MACE-MPA-0 (machine-learned potential) predicts that trigonal Ag2 In3 (space group P-3m1) has an average volume per atom of 23.8 Å^3/atom.
PET-OMat-S (machine-learned potential) predicts that hexagonal As1 Cu1 Na1 (space group P63/mmc) has an average volume per atom of 20.8 Å^3/atom.
SevenNet-0 (machine-learned potential) gives monoclinic ordered Sn0.3Ge0.4Si0.3 (space group Cm) an average volume per atom of 26.1 Å^3/atom.
PBE gives monoclinic Al3 As2 In3 P1 Sb3 (space group Cm) an average volume per atom of 29.2 Å^3/atom.